First-principles data

* ordered InTe<sub>0.5</sub>Se<sub>0.5</sub>, isolated sheet: PBE+D3(BJ) calculated band gap E<sub>g</sub> 1.2 eV
* Ba1 Bi4 Mg4 Sr1 (P-3m1), 2 + 2 superlattice: MACE-MPA-0 (machine-learned potential) mean atomic volume 34 Å3/atom
* Al1 Cs1 F4 (I-4m2): r2SCAN conduction-band effective mass 0.54 mₑ
* GeBrI, sheet, two layers, turned 180°, I over Br: rev-vdW-DF2 (remark: doubtful) ionization potential 6.6 eV
* In2AlGaN4 (Cm), 1 + 1 superlattice: PBE+D3 mean atomic volume 13 Å3/atom
* Li2 Nb1 O7 Sr1 Ta1 (I4mm), 1 + 1 superlattice: revPBE hole effective mass (harmonic mean over directions) 1.614 mₑ
* O3 S1 Sr1 (P2<sub>1</sub>/m): PBEsol calculated band gap E<sub>g</sub> 4.3 eV
* Mo2NiAg (Pmm2): TPSS density of states N(E) averaged over approximately E<sub>F</sub> ± 0.4 eV 0.816 states/eV per atom
* Ba1 F2 N2 Sr1 Zn2 (P4mm), 1 + 1 superlattice: PET-MAD-S 1.6 (machine-learned potential) Debye temperature (elastic) 287.9 K
* Mn3 Pb2 V3 (P-6m2): PET-OMat-S (machine-learned potential) ΔH<sub>f</sub> 0.3 eV per atom
* As1 Ga4 In2 P1 Sb4 (P3m1), 1 + 1 superlattice: PET-MAD-S 1.6 (machine-learned potential) elastic stiffness c44 26.36 GPa
* Cd1 Hf1 Zn1 (Imma), 1 + 1 superlattice: PBEsol (remark: doubtful: the average over energy may be far from the value at the Fermi level itself, and can even change the other way) density of states N(E) averaged over approximately E<sub>F</sub> ± 0.4 eV 0.922 states/eV per atom
* Ga1 N1: GW (G0W0@PBE) calculated band gap E<sub>g</sub> 3.1 eV; vs experiment: band gap 3.4 eV (wurtzite, at Γ)
* Mo1 Se2, isolated sheet, two layers, turned 180°, Se over a hollow: HSE06 electron affinity (EA) 3.8 eV
* In1 S1, isolated sheet, two layers, parallel, S over S: BLYP ionization potential 6.0 eV
* WSeTe (P-6m2): optB88-vdW (remark: doubtful: it includes the strain energy of another functional's geometry) ΔH<sub>f</sub> -0.1 eV per atom